Simulation summary

compound  space group  case  method  remark  result
BaPbN2C2S2Cl2  Pm  -2.4% uniaxial strain along [010]  WC  doubtful  hole mass (harmonic mean over directions) 0.937 m_e
Ga4Al4P3As5  Pm  -1.6% uniaxial strain along [010]  GFN1-xTB (tight binding)  -  energy relative to the unstrained cell 1.699 meV/atom; uniaxial stress, positive in tension -1.546 GPa
Ge₂MoCrTe₆  -  2D sheet, biaxial strain ε_∥ = +1%  PBEsol  -  electron affinity 4.81 eV
HfTa₂V₄N₇ (hafnium tantalum vanadium nitride)  #12  -  r2SCAN  -  density of states within about 0.4 eV of the Fermi level 0.462 states/eV per atom
ordered SnS₁.₆Se₀.₄  #164  P3̄m1 ordering, 20% unlike pairs  MACE-MPA-0+D3(BJ) (machine-learned potential)  -  bulk modulus 38 GPa
Zr2TlC  P63/mmc  -  r2SCAN  -  formation energy -0.79 eV per atom
TiBr₃ (titanium bromide)  -  2D sheet, biaxial strain ε_∥ = +1.5%  MS2  -  largest spin moment on one atom 0.902 μB
ordered W₀.₅Mo₀.₅Te₂  -  2D sheet  SCAN  -  ionization potential 4.88 eV